GGA-PBE run on TiSiC2 (P3m1), on the lattice of ZrSiC2 finished: ⟨d_NN⟩ = 2.033 Å, average of the 4 shortest interatomic distances from the Ti site = 2.105 Å